PET-OMAD-S (machine-learned potential) run on Cd3 Mg2 S1 Se5 Zn1 in No. 156 finished: formation energy = -0.8 eV per atom
PBE+D3(BJ) run on MoVS2Se2 in P-6m2, on the lattice of MoReS2Se2 finished: net magnetic moment = 0.1 μB per atom
PBE run on Si4 Ta1 Ti1 in No. 22, at 2.5 GPa finished: volume = 14 Å³ per atom
PBE run on Hf1 Mo4 N6 Zr1 in No. 146, -1.6% biaxial strain in the (0001) plane finished: lattice constant a = 4.995 Å, lattice constant c = 17.47 Å, density = 9.733 g/cm³, mean distance to the nearest neighbour = 2.196 Å, shortest distance from Mo to its first shell of neighbours = 2.182 Å, longest distance from Mo to its first shell of neighbours = 2.224 Å
SevenNet-0+D3(BJ) (machine-learned potential) run on NaBiO2 in R-3m, +4.5% biaxial strain in the (10-10) plane finished: energy relative to the unstrained cell = 21.03 meV/atom, mean in-plane stress, positive in tension = 4.703 GPa
r2SCAN run on Ge11 Sn5 in No. 156 finished: lattice constant a = 4.202 Å, lattice constant c = 27.76 Å, density = 5.447 g/cm³, mean distance to the nearest neighbour = 2.545 Å
PBEsol run on C1 Co2 Fe1 Sn1 in No. 123 finished: density of states within about 0.2 eV of the Fermi level = 0.844 states/eV per atom, spin polarisation near the Fermi level = 0.39 %, largest spin moment on one atom = 1.156 μB
PET-OMat-S (machine-learned potential) run on Pb5HgSTe5 in Cm finished: lowest optical phonon at the zone centre (negative if imaginary) = 10.44 cm⁻¹
r2SCAN run on Mg1 O2 Zn1 in No. 156, at 15 GPa finished: lowest optical phonon at the zone centre (negative if imaginary) = 139.1 cm⁻¹, mean electronic relative permittivity = 3.382, long-wavelength refractive index (mean over directions) = 1.839
PBE run on Cd1 Pb1 S1 Se1 in No. 160 finished: volume = 25 Å³ per atom
PET-OMAD-S (machine-learned potential) run on C1 Ge1 Si2 in No. 8, +1.2% shear strain between [010] and [001] finished: energy relative to the unstrained cell = 0.625 meV/atom, shear stress = 1.064 GPa
WC run on C3 Si5 in No. 160 finished: density of states within about 0.2 eV of the Fermi level = 0.198 states/eV per atom
MACE-MPA-0 (machine-learned potential) run on InGaBN3 in Cm finished: volume = 11 Å³ per atom
PBEsol run on wurtzite boron nitride, -1.5% uniaxial strain along [0001] finished: hole mass (harmonic mean over directions) = 0.704 m_e
PET-OMat-S (machine-learned potential) run on Ge1 O6 Si2 in No. 21 finished: volume = 15 Å³ per atom
r2SCAN run on BaSrTiSnO6 in F-43m (remark: doubtful) finished: mean electron effective mass = 3.21 electron masses
HSE06@PBE run on Cd4 Se1 Te3 in No. 215, -1.5% biaxial strain in the (111) plane finished: calculated band gap = 1.4 eV
PBEsol run on S4 Se4 Sn3 Ti1 in No. 156 (remark: doubtful: the gap is so narrow that the bands may be inverted) finished: mean electron effective mass = 0.71 electron masses
PBEsol run on Na6ZnS4 in P63mc finished: formation energy = -1.1 eV per atom
GLLB-SC run on Nb1 O6 Sb1 Ti1 in No. 2 finished: hole mass (harmonic mean over directions) = 1.328 m_e
PBE run on InGaTe2, sheet finished: ionization potential = 5.3 eV
r2SCAN+D4 run on Bi1 S1 Sb1 Te2 in No. 160 finished: shear modulus (Hill average) = 14.45 GPa, Young's modulus (Hill average) = 37.77 GPa, elastic constant C11 = 65.35 GPa, elastic constant C12 = 37.82 GPa, elastic constant C13 = 19.27 GPa
SevenNet-l3i5 (machine-learned potential) run on Fe7Ru in Im-3m (remark: without LO-TO splitting) finished: highest zone-center phonon frequency = 251 cm⁻¹
PBEsol run on Ag3 Au1 Cu2 Sn2 in No. 38, -0.75% biaxial strain in the (001) plane finished: density of states within about 0.2 eV of the Fermi level = 0.266 states/eV per atom, mean in-plane stress, positive in tension = -0.695 GPa